At the DFT (PBE) level, a (001)-oriented Ag2CuAl2 surface (space group C2/m) (film thickness 13.9 Å) shows a ⟨d_NN⟩ of 2.695 Å, a vertical distance between the film's topmost and bottommost nuclei of 12.41 Å and a minimum nearest-neighbour distance of 2.646 Å.
According to DFT (PBE), wurtzite SiGe (space group P63mc) has a mean atomic volume of 22.1 Å^3/atom.